First-principles data

Formula & Symmetry & System & Functional & Remark & Result \\
\hline
bare TiN(100) & - & ordered monolayer of the alkyne C10H18 (R-C≡CH → RCC* + ½ H2, R = octyl) & rev-vdW-DF2 & not checked against measurements; a small difference, which magnifies errors & energy change per molecule added on taking the packing density from 3.20 to 3.74 per nm² (negative if energy is released) -1.1 eV; energy change per molecule added on taking the packing density from 3.74 to 4.48 per nm² (negative if energy is released) -1.0 eV \\
isolated slab with 10 metal-atom layers built from bulk ferroelectric Pca21 ZrO$_2$ in the (011) orientation & - & polar axis c, bare, faces named by its polarization as cut & r2SCAN+rVV10 & not checked against measurements; the film left that phase as it relaxed, and what it became depends on the search & mean Bader charge of the cations in cation layer 7 from the face the polarization points toward 2.67 e; mean Bader charge of the cations in cation layer 8 from the face the polarization points toward 2.66 e; mean Bader charge of the cations in cation layer 9 from the face the polarization points toward 2.64 e; mean Bader charge of the cations in cation layer 10 from the face the polarization points toward 2.62 e \\
gaseous Ga(NEt2)3⁺ & - & doublet, cation of: tris(diethylamido)gallium & ωB97X-D3(BJ) & - & Hirshfeld partial charge on gallium 0.56 e; least positive Hirshfeld charge on one diethylamido ligand -0.03 e; most positive Hirshfeld charge on one diethylamido ligand 0.49 e; Hirshfeld ρ$_s$(Ga) 0.02; lowest Hirshfeld spin population on one diethylamido ligand 0.01; highest Hirshfeld spin population on one diethylamido ligand 0.95 \\
Mo & Im$\bar{3}$m & impurity-diffusion jump of one iron atom into a neighboring molybdenum vacancy, 2.73 Å jump with fractional vector 0.5, 0.5, 0.5 & DFT (PBEsol) & not checked against measurements & migration energy E$_m$ 0.83 eV \\
interstitial F in amorphous InGaZnO4 (cooled at 270 K/ps) & - & at a site where it rests at charge -1 as a fluoride ion, with F bonded to Zn at 1.99 Å, In at 2.09 Å, Zn at 2.36 Å, Fermi level at the conduction band minimum, against ½F2 & r2SCAN meta-GGA & a learned potential made the glass; not checked against measurements; one site in one model & E$_f$ (q = -1) -3.19 eV \\
reaction 2 Ir(Me-amd)(CO)2(g) + 11 AlH3(N(CH3)3)(g) → Ir2Al9(s) + 2 AlH2(Me-amd)(g) + 11 N(CH3)3(g) + 4 CO(g) + 29/2 H2(g) & - & Me-amd: N,N'-dimethylacetamidinate & ωB97M(2) with measured sublimation enthalpies and rev-vdW-DF2's formation energy of the solid & the same calculation in ωB97M-V missed its lab check & 298 K reaction enthalpy -2.88 eV \\
amorphous SiO$_2$ surface bearing 4.1 OH groups per nm² & - & MoO2Br2 adsorbed on a full inhibitor layer of acetic acid (bound by AcOH + OH* → C2H3O2* + H2O; 3.4 per nm²), 1.45 nm² cell & HSE06-D3(BJ)//r2SCAN+rVV10 & not checked against measurements; one patch of a glass that a learned potential made; the slab has a lower form & adsorption energy of the intact molecule, negative when bound -0.93 eV \\
H-terminated Si(111) (one H per top Si atom) with 2.6 H per nm² replaced by F & - & removal of one surface atom as SiF(g), 1.15 nm² cell & r2SCAN+rVV10 & not checked against measurements; an upper bound & energy cost of removal at the easiest site found, with any ligands abstracted from the surface 6.30 eV \\
cluster of 4 Ru atoms on Cu(100) & - & lowest heaped or upright form & r2SCAN+rVV10 & its magnetic state differs between methods & closest Ru···Ru contact within the cluster 2.26 Å; shortest distance to a surface Cu atom 2.48 Å; q$_B$(cluster) -0.17 e; μ$_{spin}$(cluster), Hirshfeld 6.1 μ_B; binding energy of the cluster to the surface, relative to the free cluster in the same frozen geometry (positive if bound) 9.08 eV \\
aqueous oxidation of the Ge-Si bond of GeH2(SiH3)-SiH3 (a cluster model of SiGe) by peracetic acid with HF & - & 3 further explicit waters, etchant at 1 mol/L, its parts already together, one-step oxidation & LC-ωPBE-D3(BJ)/SMD//B3LYP-D4 & this method missed its lab check; the change with temperature is unreliable; ωB97M-V's barriers for Ge and SiGe are far above those from measured etch rates & decadic logarithm of the Eyring–Polanyi rate per bond in s⁻¹ at 80 °C with the pre-formed etchant complex at 1 mol dm⁻³ -7.6 \\
Zr-doped rutile TiO$_2$ (1 Zr replacing Ti in 8 formula units) & - & (110) film at 0% biaxial strain, space group C2/m & r2SCAN+rVV10 & not checked against measurements; for one orientation of the dopants & relative contribution of O orbitals to the VB edge 0.98; titanium character of the conduction-band-edge states 0.95 \\
AlMe2Cl adsorbed on Ru(0001), with a full layer of H in fcc hollows & - & coverage 0.99 per nm², intact & r2SCAN+rVV10 in VASP & not checked against measurements & energy of adsorption from one-half of an isolated [(CH3)2AlCl]2 molecule 0.11 eV \\